With r2SCAN, we obtain for an O atom (bonded to 1 In, 1 Ga and 2 Zn; 2.68 Å from the defect) at an O vacancy holding one H (charge +1; as H on metal; the missing O was bonded to 1 In, 1 Ga and 2 Zn; nearest metals Zn at 1.7 Å, Zn at 1.9 Å, Ga at 2.2 Å, In at 2.5 Å and Zn at 3.1 Å) in amorphous InGaZnO4 of low density (4.75 g/cm³) (remark: such values missed their lab check; a learned potential made the glass) a ¹⁷O QCC (C_Q) of 2.66 MHz and an asymmetry parameter η of the electric field gradient tensor of 0.31.